Calculated properties

adsorbate-free Ta (110) facet, In atom (in CH3In; bonded to C, and to 3 Ta of the surface) of reacted InMe3 (split into CH3In (on Ta) and 2 × CH3 (on Ta)), coverage 0.81 per nm² by r2SCAN on r2SCAN+rVV10 geometries (remark: other products may be lower) => Bader effective charge of indium in the ground state 0.18 e, final-state partial charge on In from Bader analysis, including the charge of the core hole -0.03 e, number of electrons gained by the adsorbate on core-hole formation from Bader analysis, which overestimates the charge transfer 1.18
HfB2 (hafnium diboride) in P6/mmm, vacancy-mediated migration of silicon, on Hf's site, paired with a vacancy of Hf, rich limits set by the pure elements or spontaneous vacancies, ignoring other compounds by PBEsol on r2SCAN geometries (remark: the same calculation in r2SCAN missed its lab check; may not be converged with the cell's size; diffusion in real samples may be far faster) => Hf-rich activation energy for diffusion via equilibrium vacancies 9.06 eV, B-rich activation energy for diffusion via equilibrium vacancies 5.83 eV
TiAlN2 in I41/amd, I bound to the Ti vacancy, I next to 6 N and 3 Ti, one Al atom moved from its own site to a site of Ti, including the vacancy's formation, I taken from HI with release of H2, removed Ti referred to the pure element by RPBE on rescaled r2SCAN geometries (remark: not checked against measurements) => solution energy E_sol excluding zero-point energy 11.87 eV, energy of dissolution (r2SCAN ZPVE included) 11.90 eV
single H atom on the (100) facet of CoSi terminated by both Co and Si, precovered with 15.4 H per square nanometre, 1.17 nm² cell by rev-vdW-DF2 => nearest surface Co distance from adsorbate H 1.70 Å, nearest surface Si distance from adsorbate H 1.90 Å
amorphous 3:1:2 indium-gallium-zinc oxide, Ga atom (bonded to 4 O; 2.43 Å from the defect) at interstitial H (charge +1; as a hydroxyl; nearest metals In at 2.4 Å, In at 2.4 Å, Ga at 2.4 Å, Zn at 2.6 Å and Zn at 3.2 Å) by HSE06 on r2SCAN geometries (remark: such values missed their lab check; a learned potential made the glass) => ⁷¹Ga C_Q 11.0 MHz
hexagonal lanthanum oxide, cobalt replacing lanthanum, charge +1, spin 5/2, about C3v symmetry, nucleus: Co with 4 O at 1.79 to 1.84 Å, part of the defect and with the most spin by r2SCAN on HSE06 geometries (remark: transition-metal guests' couplings missed their lab check; the orbital term is left out, and may be large; in a test radical the isotropic part was over 25% off the all-electron value) => ⁵⁹Co isotropic hyperfine parameter a -111 MHz, ⁵⁹Co dipolar hyperfine term A_dip (A∥ = A_iso + 2A_dip) -2.62 MHz
pristine GaN(10-10), O atom (in C4H10AlO; bonded to C and Al, and to Ga of the surface) of reacted AlMe2(OiPr) (split into C4H10AlO (on Ga and N) and CH3 (on Ga)), coverage 1.01 per nm² by r2SCAN ΔSCF on r2SCAN+rVV10 geometries (remark: not checked against measurements; other products may be lower) => chemical shift ΔEb of the O 1s photoelectron line, taking O attached to C and Al in gas-phase AlMe₂(OiPr) as zero 0.19 eV, initial-state part of the O 1s shift (relative to O bonded to C and Al in gaseous AlMe2(OiPr)) 1.95 eV, final-state (screening) part of the O 1s shift (relative to O bonded to C and Al in gaseous AlMe2(OiPr)) -1.76 eV
fluorinated monoclinic ZrO2(001), with 7.5 bridging F per nm², etch step *ZrF2 + HCl(g) → *ZrF2-Cl + H (on 1 O) (HCl splitting its H-Cl bond), 1.07 nm² cell by r2SCAN+rVV10 (remark: charges from the smooth valence density) => total Bader charge of the gas-derived atoms in the adsorbed product state 0.02 e
c-indium oxide, complex of interstitial hydrogen and interstitial oxygen, net spin 1 μB at charge +2 and 0 μB at charge +1, in a metastable form at charge +2 by HSE06 (remark: the pair isn't bound at some charges; the host also self-traps holes; such energies were too low in their lab check) => E_opt (vertical), hole photoionization to the valence band from charge +2 1.85 eV
bond scission of adsorbed (CH3)2NNH2 that gives CH3N(CH3)NH* and H* on platinum (111) by rev-vdW-DF2 (remark: this method missed its lab check) => forward barrier Ea,fwd, referenced to the adsorbed reactant 0.88 eV, energy of the activated complex relative to the reactant in the gas phase -0.86 eV
CuInP2S6-type monolayer of AgInP2Se6, in a form with no polar shift, on its own relaxed lattice by PBEsol (remark: not checked against measurements; it has no polar well) => total energy minus that of the polar form 0.0 meV per 10-atom cell
amorphous 2:1:3 indium-gallium-zinc oxide, O atom (neighbours Zn at 1.90 Å (which has 4 O), In at 2.08 Å (5 O), In at 2.15 Å (6 O), In at 2.28 Å (6 O)), defect-free, quenched sample 3 by LAK ΔSCF on r2SCAN geometries (remark: not checked against measurements; a learned potential made the glass) => O 1s core-level binding energy shift relative to the O average in the defect-free film -0.06 eV